1. bond scission of adsorbed SiF3N(CH3)2 that gives N(CH3)2* and SiF3* on the Si-terminated (111) surface of CoSi2: harmonic transition-state theory on r2SCAN+rVV10//rev-vdW-DF2 (remark: the same calculation in rev-vdW-DF2 missed its lab check on barriers; only an estimate, as no saddle converged) base-10 logarithm of the forward reaction rate constant in s⁻¹ at 200 °C 1.0, base-10 logarithm of the forward reaction rate constant in s⁻¹ at 300 °C 2.7, base-10 logarithm of the forward reaction rate constant in s⁻¹ at 400 °C 3.9, log₁₀(k_−1/s⁻¹), reverse step, per site with θ = 1 for each reacting adsorbate, T = 300 °C -3.9, log10 of the reactive sticking coefficient at 300 °C -9.7
2. α-quartz SiO2 (P3221), Ga on Si's site, charge +1, spin 1, about C1 symmetry, nucleus: Si with 4 O at 1.58 to 1.69 Å, 1.69 Å from the atom with the most spin, the higher in isotropic coupling's size of 2 such: r2SCAN on HSE06 geometries (remark: HSE06, which gave the structure, may spread the hole too far; the isotropic part lacks core polarization) ²⁹Si isotropic hf coupling (Axx + Ayy + Azz)/3 15.5 MHz, silicon-29 dipolar hyperfine coupling constant (A∥ − A_iso)/2 -0.28 MHz